DFT results

We ran r2SCAN+rVV10 on orthorhombic ZrGe2 (010) covered by tetragonal CoPt (001) and found that its interfacial work of separation is 4.41 J/m², its shortest film–substrate distance is 2.42 Å and its contact potential difference Φ(CoPt) − Φ(ZrGe2) is 0.15 eV.

When orthorhombic Ba2ZnAs2 (010) covered by cubic SiC2N4 (100) is calculated with r2SCAN+rVV10, the interfacial work of separation is 0.43 J/m², the shortest film–substrate distance is 2.77 Å and the interface dipole potential step ΔV is 2.86 eV.

We ran r2SCAN+rVV10 on 1L SnS/Ir (110) (remark: the sheet didn't stay whole) and found that its W_ad (unrelaxed) is 3.705 J/m², its out-of-plane spacing between the 2D layer and the electrode is 1.727 Å, its work function Φ of the contact is 4.943 eV and its VL shift on addition of the two-dimensional layer is -1.012 eV.

When Ga (010) on top of BN (110) (zinc blende structure) is calculated with r2SCAN+rVV10 (remark: this method failed its lab check), the interfacial work of separation is 0.79 J/m², the work of adhesion (limited to the metal's work of cohesion) is 0.79 J/m² and the Young contact angle θ_Y is 114 deg. In experiments on Ga on BN (cubic), the work of adhesion is 0.225 J/m² (1373 K, liquid metal, wetting angle).

We ran r²SCAN on NiPt on amorphous ZrO2 (remark: a learned potential made the glass) and found that its work function of the separated electrode is 4.812 eV and its W_sep (unrelaxed) is 1.805 J/m².

When Fm-3m TaC(100) on R-3m CaCN2(01-12) is calculated with r2SCAN+rVV10 (remark: this method failed a lab check: work of separation), the interfacial work of separation is 0.80 J/m².

We ran r2SCAN with HSE06 band edges on the a-HfSiO4–largely disordered Cd3Ti interface, interfacial oxygen 4.5 nm⁻² (remark: a learned potential made the glass; doubtful) and found that its φ_Bp is 4.427 eV.

When a film of Mo on InGaAs2 (110) is calculated with r²SCAN, the areal energy density of the interface is 1.34 J/m².

When P63/mcm Ta5N6(10-10) on I-42d CuBS2(101) is calculated with r2SCAN+rVV10, the shortest film–substrate distance is 1.99 Å and the interface dipole potential step ΔV is -0.29 eV.

We ran a dielectric-dependent hybrid + SOC on the KNbO3/Pb0.5Ba0.5SnO3 interface on LaScO3(001) (remark: this method failed a lab check: barrier for electrons) and found that its conduction-band edge of Pb0.5Ba0.5SnO3 above that of KNbO3 is 0.147 eV.

We ran r2SCAN+rVV10 on TiSi2-type RuAl2 (001) covered by bcc Mo (110) (remark: this method failed a lab check: work of separation) and found that its interfacial work of separation is 4.38 J/m².

We ran r2SCAN+rVV10 on orthorhombic InGaN2 (010) [wurtzite (10-10)] covered by cubic LaSb (100) (remark: this method failed a lab check: work of separation) and found that its interfacial work of separation is 1.29 J/m².

When a film of RuGa on O-terminated diamond (100) is calculated with r²SCAN, the areal energy density of the interface is -1.88 J/m².

We ran r2SCAN+rVV10 with HSE06 band edges on a hexagonal Pt2B (10-10) contact to cubic ZnGa2O4 (111) (remark: this method failed a lab check: a barrier's change between two metals on one substrate) and found that its φ_Bn is 1.04 eV and its φ_Bp is 3.38 eV.

We ran r2SCAN+rVV10 on V (110) on top of Al2O3 (01−12) (corundum structure) (remark: this method failed a lab check: a work of adhesion's change between two substrates) and found that its interfacial work of separation is 2.24 J/m², its work of adhesion (limited to the metal's work of cohesion) is 2.24 J/m² and its Young contact angle θ_Y is 104 deg.

We ran r²SCAN on the a-HfSiO4–crystalline HfV interface, interfacial oxygen 2 nm⁻² (remark: a learned potential made the glass; this method failed its lab check) and found that its eWF is 3.924 eV.

We ran r2SCAN+rVV10 with HSE06 band edges on P212121 As2O5(100) on Cmm2 V2MoO8(010) and found that its valence-band edge of As2O5 above that of V2MoO8 is -1.71 eV and its conduction-band edge of As2O5 above that of V2MoO8 is 0.13 eV.

We ran r2SCAN+rVV10 on Cd (0001) on top of HfGeO4 (001) (scheelite type) (remark: this method failed a lab check: a work of adhesion's change between two substrates) and found that its interfacial work of separation is 0.50 J/m², its work of adhesion (limited to the metal's work of cohesion) is 0.50 J/m² and its Young contact angle θ_Y is 85 deg.

When tetragonal LaOF (100) with a rhombohedral Ba2BiSbO6 (10-14) overlayer is calculated with r2SCAN+rVV10 with HSE06 band edges, the valence-band edge of Ba2BiSbO6 above that of LaOF is 1.21 eV and the conduction-band edge of Ba2BiSbO6 above that of LaOF is -2.49 eV.

We ran r2SCAN+rVV10 with HSE06 band edges on Sb(0001) on ZnWO4(010) (wolframite structure) and found that its φ_Bn is 0.71 eV.

We ran dielectric-dependent PBE0 on a-Be0.8La0.2O1.1 on GaN (remark: a learned potential made the glass) and found that its computed insulator bandgap E_g is 7.052 eV.

We ran r²SCAN on the a-HfO2–crystalline HfC interface (remark: a learned potential made the glass) and found that its work function of the separated electrode is 3.920 eV and its W_sep (unrelaxed) is 1.864 J/m².

We ran HSE06 + SOC on Ge/GaAs0.75Sb0.25 on GaAs(110) and found that its valence-band edge of Ge above that of GaAs0.75Sb0.25 is 0.195 eV, its computed band gap of Ge is 0.711 eV and its computed band gap of GaAs0.75Sb0.25 is 0.959 eV.

When a film of Os on ZnS (110) is calculated with r2SCAN with HSE06 band edges (remark: this method failed a lab check: a barrier's change between two contacts on one III–V crystal; this method failed a lab check: a barrier's change between two nitrides or other such compounds on Si or Ge), the φ_Bn is 1.18 eV and the φ_Bp is 2.18 eV.